Simulation summary

Formula, Symmetry, System, Theory, Remark, Net spin moment of the cell [μB], Largest spin moment on one atom [μB]
zinc-blende InP, F-43m, "neutral point defect V_P, 32-atom simulation cell", AM05, doubtful, 0.486, 0.032
W2SSe3, P3m1, "neutral point defect V_W (next to 3 S and 3 Se), 24-atom simulation cell", r2SCAN, "doubtful: the moment doesn't fit the electron count, so bands are partly filled on this k-mesh", 1.089, 0.174
orthorhombic SnCd2O4, -, "point defect Cu_Cd, 1/8 substitution", PBE, -, 0.942, 0.540
In2SbAs, P-4m2, "neutral Sb vacancy, under +2% of biaxial strain in the (001) plane, 32-atom cell", PBE, doubtful, 0.202, 0.018